| Formula | Space group | Method | Result |
|---|---|---|---|
| SnZn5SeTe5 | Cm | DFT-r2SCAN | theoretical band gap 0.86 eV |
| monoclinic Cu₂HgSnS₃Se | Cm, monoclinic | PET-OMAD-S (machine-learned potential) | bulk modulus 68 GPa |